[r2SCAN] W3TeO12 (R-3): formation energy = -1.97 eV per atom
[optB88-vdW] Ru2RhCo2Al5 (Pm) (remark: doubtful: it includes the strain energy of another functional's geometry): formation energy = -0.72 eV per atom
[HSE06] Ni6Au2Sn7Pb5 (Pm) (remark: doubtful: it includes the strain energy of another functional's geometry): formation energy = -0.09 eV per atom
[r2SCAN] NbTa4Mo4 (Imm2): formation energy = -0.16 eV per atom
[SG4] Cu2ZnIn2SeS4 (Cm) (remark: doubtful: it includes the strain energy of another functional's geometry): formation energy = -0.47 eV per atom
[LDA] Ge5Sb3 (Pm-3m): formation energy = 0.21 eV per atom
[HSE06] Ag12AlGa5 (P-62m): formation energy = -0.05 eV per atom
[WC] Cs6AgAu3I2 (C2) (remark: doubtful: it includes the strain energy of another functional's geometry): formation energy = -0.59 eV per atom
[HSE06] MgSc4Ag (P4/mmm) (remark: doubtful: it includes the strain energy of another functional's geometry): formation energy = -0.07 eV per atom
[r2SCAN] Co3PdNi2 (P4/mmm): formation energy = 0.03 eV per atom
[HSE06] NiAu5In4 (C2/m) (remark: doubtful: it includes the strain energy of another functional's geometry): formation energy = -0.17 eV per atom
[r2SCAN] SnTiO3 (P2_1/m): formation energy = -2.50 eV per atom
[MACE-MPA-0 (machine-learned potential)] Mg2Ta2O7 (P-1): formation energy = -3.02 eV per atom
[PBEsol] TaCo2Al (Fm-3m): formation energy = -0.48 eV per atom
[r²SCAN+D3(BJ)+SOC] Ga2AlAs3 (Cc) (remark: doubtful: it includes the strain energy of another functional's geometry): formation energy = -0.48 eV per atom
[OFR2] Sc2PdCuAl4 (Amm2) (remark: doubtful: it includes the strain energy of another functional's geometry): formation energy = -0.63 eV per atom
[HSE06] MgZrAg (P4/nmm) (remark: doubtful: it includes the strain energy of another functional's geometry): formation energy = -0.15 eV per atom
[MS-PBEl] Co2Cu2Ni (C2/m) (remark: doubtful: it includes the strain energy of another functional's geometry): formation energy = 0.08 eV per atom
[LDA] La2YNi2B2N3 (I4/mmm) (remark: doubtful: it includes the strain energy of another functional's geometry): formation energy = -1.27 eV per atom
[mBEEF] TiTaMo2 (P4mm) (remark: doubtful: it includes the strain energy of another functional's geometry): formation energy = -0.08 eV per atom
[r²SCAN+SOC] ZrCd (P4/nmm): formation energy = -0.14 eV per atom
[PET-MAD-S 1.6 (machine-learned potential)] ordered PtS1.5Se0.5 (Cm), freestanding sheet, 1L (remark: doubtful: it includes the strain energy of another functional's geometry): formation energy = -0.44 eV per atom
[LDA] MgPtIn (I4mm) (remark: doubtful: it includes the strain energy of another functional's geometry): formation energy = -0.56 eV per atom
[MACE-MPA-0 (machine-learned potential)] BaSrSn2O4 (Pmm2): formation energy = -2.08 eV per atom